AlInSbBi (Pmm2, orthorhombic), -1.6% biaxial strain in the (010) plane by r²SCAN → length of lattice vector a 4.475 Å, b 4.626 Å, lattice constant c 6.369 Å, crystal density 5.953 g cm⁻³, average nearest-neighbor distance 2.734 Å, shortest bond length from Al to its first coordination sphere 2.679 Å
Cu₂CdSiSe₃Te (Cm, monoclinic) by r²SCAN → formation enthalpy -0.40 eV per atom
Ta3MoV2C6 (P4mm) by r2SCAN+SOC → formation enthalpy -0.51 eV per atom
Nb₂FeNiSn₂ (I4̄2d, tetragonal) by PET-OMat-S (machine-learned potential) → compression modulus 147 GPa